Formula, Symmetry, Case, Functional, Computed Eg [eV]
AgLuS2, No. 166, -, HSE06, 3.09
CdGeLi2O4, No. 31, start: r²SCAN, GW (G₀W₀@r2SCAN), 5.06
ClPS2Zn4, No. 82, -, HSE06, 2.95
AsCa2Ge2Mg2O12Y, No. 142, -, HSE06, 5.00